Crystal & Space group & Case & Method & Remark & Result \\
\hline
(110)-oriented tetragonal NiB surface & I4_1/amd & - & the study of adsorption in HSE06+D4 (starting from r2SCAN's structures) & - & adsorption energy of H by HSE06+D4 -0.50 eV; adsorption energy of CO by HSE06+D4 -1.39 eV; adsorption energy of H less that of CO by HSE06+D4 0.90 eV \\
(001)-oriented triclinic PdCu47Ge6 surface & P1 & - & the study of adsorption in HSE06+D4 (starting from r2SCAN's structures) & on one of two sides that nearly tie & adsorption energy of H by HSE06+D4 0.25 eV; adsorption energy of H less that of CO by HSE06+D4 1.01 eV \\
(010)-oriented orthorhombic Zr3TaC4 surface & Cmmm & - & the study of adsorption in HSE06+D4 (starting from r2SCAN's structures) & - & adsorption energy of H by HSE06+D4 -0.51 eV \\
(001)-oriented orthorhombic CuAg5Zn4Ga2 surface & Pmm2 & - & the study of adsorption in HSE06+D4 (starting from r2SCAN's structures) & - & adsorption energy of H by HSE06+D4 0.02 eV; adsorption energy of CO by HSE06+D4 -0.69 eV; adsorption energy of H less that of CO by HSE06+D4 0.71 eV \\
(201)-oriented orthorhombic ScNb3C4 surface & Cmmm & - & the study of adsorption in HSE06+D4 (starting from r2SCAN's structures) & - & adsorption energy of H by HSE06+D4 -0.45 eV \\
(100)-oriented tetragonal GaVO4 surface & I-4 & - & the study of adsorption in HSE06+D4 (starting from r2SCAN's structures) & - & adsorption energy of H by HSE06+D4 -0.37 eV \\
(01-12)-oriented trigonal TiV4MoO9 surface & P321 & - & the study of adsorption in HSE06+D4 (starting from r2SCAN's structures) & on one of two sides that nearly tie & adsorption energy of H by HSE06+D4 -0.24 eV \\
(102)-oriented tetragonal ZnAl2SiAs4 surface & I-42m & slab: large & the study of adsorption in HSE06+D4 (starting from r2SCAN's structures) & - & adsorption energy of H by HSE06+D4 -0.18 eV \\
VRh2Al4 & I4/mmm & (001) surface & the study of adsorption in HSE06+D4 (starting from r2SCAN's structures) & - & adsorption energy of H by HSE06+D4 -0.76 eV; adsorption energy of CO by HSE06+D4 -1.84 eV; adsorption energy of H less that of CO by HSE06+D4 1.09 eV \\
ilmenite-type ZnGeO3 & R-3 & (0001) surface & the study of adsorption in HSE06+D4 (starting from r2SCAN's structures) & at this coverage & adsorption energy of H by HSE06+D4 1.33 eV \\
(001)-oriented triclinic Pt8Ge5As3Se8 surface & P1 & - & the study of adsorption in HSE06+D4 (starting from r2SCAN's structures) & - & adsorption energy of H by HSE06+D4 -0.43 eV \\
(100)-oriented monoclinic InGaO3 surface & C2/m & - & the study of adsorption in HSE06+D4 (starting from r2SCAN's structures) & at this coverage & adsorption energy of H by HSE06+D4 0.83 eV \\
(10-110)-oriented rhombohedral Ti5CN4 surface & R-3m & - & the study of adsorption in HSE06+D4 (starting from r2SCAN's structures) & - & adsorption energy of H by HSE06+D4 0.09 eV; adsorption energy of Cl by HSE06+D4 -1.77 eV; adsorption energy of H less that of Cl by HSE06+D4 1.86 eV \\
(010)-oriented orthorhombic Rb2Cu2ZrTe4 surface & C222 & - & the study of adsorption in HSE06+D4 (starting from r2SCAN+rVV10's structures) & at this coverage & adsorption energy of H by HSE06+D4 1.19 eV \\
(100)-oriented orthorhombic Zn3MoN4 surface & Pnma & - & the study of adsorption in HSE06+D4 (starting from r2SCAN's structures) & - & adsorption energy of H by HSE06+D4 0.09 eV \\
(100)-oriented orthorhombic Sc3IrS6 surface & Fdd2 & slab: large & the study of adsorption in HSE06+D4 (starting from r2SCAN+rVV10's structures) & - & adsorption energy of H by HSE06+D4 0.01 eV \\
TaGe2 & P6222 & (11-21) surface & the study of adsorption in HSE06+D4 (starting from r2SCAN's structures) & - & adsorption energy of H by HSE06+D4 -0.41 eV; adsorption energy of Cl by HSE06+D4 -2.06 eV; adsorption energy of H less that of Cl by HSE06+D4 1.65 eV \\
(100)-oriented orthorhombic Cu2SiS3 surface & Cmc2_1 & - & the study of adsorption in HSE06+D4 (starting from r2SCAN's structures) & - & adsorption energy of H by HSE06+D4 1.55 eV \\
(10-10)-oriented Hf2AlN MAX phase surface & P6_3/mmc & - & the study of adsorption in HSE06+D4 (starting from r2SCAN's structures) & - & adsorption energy of H by HSE06+D4 -0.89 eV; adsorption energy of N by HSE06+D4 -2.14 eV; adsorption energy of H less that of N by HSE06+D4 1.26 eV \\
(10-10)-oriented hexagonal K5PS surface & P6_3/mmc & - & the study of adsorption in HSE06+D4 (starting from r2SCAN+rVV10's structures) & at this coverage & adsorption energy of H by HSE06+D4 -0.34 eV \\
(001)-oriented orthorhombic Ti3C2N surface & Immm & - & the study of adsorption in HSE06+D4 (starting from r2SCAN's structures) & - & adsorption energy of H by HSE06+D4 -0.20 eV; adsorption energy of Cl by HSE06+D4 -0.89 eV; adsorption energy of H less that of Cl by HSE06+D4 0.69 eV \\
(01-11)-oriented trigonal MgPt2Al2 surface & P-3m1 & - & the study of adsorption in HSE06+D4 (starting from r2SCAN's structures) & - & adsorption energy of H by HSE06+D4 -0.54 eV \\
(001)-oriented orthorhombic ZrAgIn surface & Pnma & - & the study of adsorption in HSE06+D4 (starting from r2SCAN's structures) & - & adsorption energy of H by HSE06+D4 -0.36 eV; adsorption energy of OH by HSE06+D4 -0.12 eV; adsorption energy of H less that of OH by HSE06+D4 -0.24 eV \\
(001)-oriented monoclinic Ga18Se17 surface & C2/m & slab: large & the study of adsorption in HSE06+D4 (starting from r2SCAN+rVV10's structures) & at this coverage & adsorption energy of H by HSE06+D4 0.27 eV \\
(100)-oriented defect chalcopyrite ZnIn2Se4 surface & - & - & the study of adsorption in HSE06+D4 (starting from r2SCAN+rVV10's structures) & - & adsorption energy of H by HSE06+D4 0.27 eV \\
RuP & Pnma & (011) surface & the study of adsorption in HSE06+D4 (starting from r2SCAN's structures) & - & adsorption energy of H by HSE06+D4 -0.55 eV \\
triclinic Cs8Mo3O12(AsO4) & P-1 & (100)-oriented surface & the study of adsorption in HSE06+D4 (starting from r2SCAN's structures) & - & adsorption energy of H by HSE06+D4 -2.68 eV \\
(313)-oriented orthorhombic Pd6PtAu2Cd9 surface & Cmmm & - & the study of adsorption in HSE06+D4 (starting from r2SCAN's structures) & - & adsorption energy of H by HSE06+D4 -0.38 eV; adsorption energy of S by HSE06+D4 -1.04 eV; adsorption energy of H less that of S by HSE06+D4 0.66 eV \\
(101)-oriented monoclinic LiSr2Mg2GaN4 surface & P2_1/m & slab: large & the study of adsorption in HSE06+D4 (starting from r2SCAN's structures) & at this coverage & adsorption energy of H by HSE06+D4 -0.90 eV \\
(001)-oriented monoclinic Hf7Ge8 surface & P2_1 & - & the study of adsorption in HSE06+D4 (starting from r2SCAN's structures) & - & adsorption energy of H by HSE06+D4 -0.58 eV; adsorption energy of N by HSE06+D4 -1.24 eV; adsorption energy of H less that of N by HSE06+D4 0.66 eV \\
(0001)-oriented hexagonal Hf4In3C2 surface & P-6m2 & - & the study of adsorption in HSE06+D4 (starting from r2SCAN's structures) & - & adsorption energy of H by HSE06+D4 0.31 eV \\
(010)-oriented orthorhombic Cu2NiSn surface & Pmn2_1 & - & the study of adsorption in HSE06+D4 (starting from r2SCAN's structures) & - & adsorption energy of H by HSE06+D4 -0.48 eV \\